ordered In0.5Ga0.5P0.75Sb0.25 (space group Cmm2, No. 35), Ima2 ordering by DFT-PBEsol => energy relative to the Amm2 ordering -2.502 meV per atom